1. tetragonal Y2PdInSn4 (P4/mmm, #123): PBE+SOC DOS within ~0.2 eV of E_F 0.478 states/eV per atom
2. hexagonal diplatinum silicide (P6_3/mmc, #194), at 12 GPa: DFT (PBEsol) DOS within ~0.2 eV of E_F 0.475 states/eV per atom